DFT results

NiRhPt6 [P4/mmm] was studied in r2SCAN, where its site-resolved magnetic moment (Ni) equals 1.03 Bohr magnetons and its site-resolved magnetic moment (Rh) equals 1.01 Bohr magnetons.
KLaPuCl6 [P-31c] was studied in r2SCAN+rVV10, where its site-resolved magnetic moment (La) equals 0.09 Bohr magnetons and its site-resolved magnetic moment (Pu) equals 5.34 Bohr magnetons.
Ca2CoNpO6 [P21/c] was studied in r2SCAN+U, where its site-resolved magnetic moment (Co) equals 2.58 Bohr magnetons and its site-resolved magnetic moment (Np) equals 1.12 Bohr magnetons.
Within r2SCAN, La2Y3Pt2 [C2/m] is found to have a site-resolved magnetic moment (La) of 0.13 Bohr magnetons.
LiPaTiSe4 [Imma] was studied in r2SCAN+rVV10, where its site-resolved magnetic moment (Pa) equals 0.60 Bohr magnetons and its site-resolved magnetic moment (Ti) equals 1.07 Bohr magnetons.
quaternary Heusler MnCoNiSn was studied in r2SCAN, where its site-resolved magnetic moment (Mn) equals 3.79 Bohr magnetons, its site-resolved magnetic moment (Co) equals 1.59 Bohr magnetons and its site-resolved magnetic moment (Ni) equals 0.65 Bohr magnetons.
Within r2SCAN+rVV10, Rb3AcU2Te6 [C2/m] is found to have a site-resolved magnetic moment (U) of 2.85 Bohr magnetons.
LaMgNi10 [Pmmm] was studied in r2SCAN, where its site-resolved magnetic moment (La) equals -0.09 Bohr magnetons.
NiIr [P-6m2] was studied in r2SCAN, where its site-resolved magnetic moment (Ni) equals 1.01 Bohr magnetons and its site-resolved magnetic moment (Ir) equals 0.65 Bohr magnetons.
Within r2SCAN, SrEuAg2Te2F2 [P4mm] is found to have a site-resolved magnetic moment (Eu) of 6.77 Bohr magnetons.
Within r2SCAN+rVV10, PtRu2(NH3)10Cl10 [C2/m] is found to have a site-resolved magnetic moment (Ru) of 0.67 Bohr magnetons.
MgCd2PuO6 [R3] was studied in r2SCAN, where its site-resolved magnetic moment (Pu) equals 2.08 Bohr magnetons.